zinc indium tin nitride ZnInSnN₃ (Cm, monoclinic) by r2SCANh -> magnetic moment 0.00 Bohr magnetons per atom
Fe₃O(BO₃)₂ (P-1, triclinic) by r2SCAN+U -> density 3.24 g/cm³
Li3MnSn2O7 (C2/c) by r2SCAN+U -> volume per atom 10.7 Å³ per atom
chromium tantalum chloride CrTaCl₇ (P4₂/mmc, tetragonal) by r2SCAN+rVV10 -> magnetic moment 0.44 Bohr magnetons per atom
strontium aluminum silicide SrAl₂Si₂ (P4/nmm, tetragonal) by DFT (r2SCAN) -> ΔHf -0.23 eV per atom
NiSi2 (Fm-3m) by DFT (PBE) -> bulk elastic modulus 144 GPa
barium magnesium zinc arsenide BaMgZnAs₂ (I-4m2, tetragonal) by hybrid DFT (HSE06) -> calculated electronic band gap 0.99 eV
tetragonal YNbO₄ (I4₁/a, tetragonal) by DFT (r2SCAN) -> ΔHf -3.46 eV per atom